Q: What does DFT-PBEsol give for the (100) surface of LaAu2Ag2 (I4/mmm) (10.0 Å film)?
A: The density of states within about 0.2 eV of the Fermi level is 0.505 states/eV per atom.

Q: What does DFT-r2SCAN give for NbTaMg4O9 (P3c1)?
A: The energy of mixing from Mg4Ta2O9 and Mg4Nb2O9 in the P-3c1 structure is -0.558 meV/atom.

Q: What does DFT-HSE06 give for WSi2O6 (C2/c)?
A: The formation energy is -2.44 eV/atom.

Task: estimate the r2SCAN+D3(BJ) result for PtHf2Se4Te2 (Cm).
Answer: volume 25.7 Å³/atom